Simulation summary

Within an optimally tuned hybrid (PBE-based), CsSO2F (P21/m) is found to have a short-range HFX fraction α$_{SR}$ (tuned) of 48.2 % and a Wannier function spread (tuning orbital) of 3.06 Å².
Within an optimally tuned hybrid (PBE-based), orthorhombic LaScO$_{3}$ is found to have a short-range HFX fraction α$_{SR}$ (tuned) of 24.4 % and a Wannier function spread (tuning orbital) of 1.44 Å².
tetragonal NaNbO3 (P4/mbm) was studied in an optimally tuned hybrid (PBE-based), where its short-range HFX fraction α$_{SR}$ (tuned) equals 22.5 % and its Wannier function spread (tuning orbital) equals 1.16 Å².
KNbF$_{6}$ (P4$_{2}$/mcm, No. 132) was studied in an optimally tuned hybrid (PBE-based), where its short-range HFX fraction α$_{SR}$ (tuned) equals 42.5 % and its Wannier function spread (tuning orbital) equals 3.02 Å².
Within an optimally tuned hybrid (PBE-based), LaCuOSe (P4/nmm, No. 129) is found to have a short-range HFX fraction α$_{SR}$ (tuned) of 28.5 % and a Wannier function spread (tuning orbital) of 2.72 Å².
Zn2GeS4 (I-4) was studied in an optimally tuned hybrid (PBE-based), where its short-range HFX fraction α$_{SR}$ (tuned) equals 28.5 % and its Wannier function spread (tuning orbital) equals 2.00 Å².
Ca2Nb2O7 (Fd-3m) was studied in an optimally tuned hybrid (PBE-based), where its short-range HFX fraction α$_{SR}$ (tuned) equals 31.5 % and its Wannier function spread (tuning orbital) equals 1.16 Å².
Pb$_{2}$(SO$_{4}$)F$_{2}$ (C2/c, No. 15) was studied in an optimally tuned hybrid (PBE-based), where its short-range HFX fraction α$_{SR}$ (tuned) equals 32.6 % and its Wannier function spread (tuning orbital) equals 1.94 Å².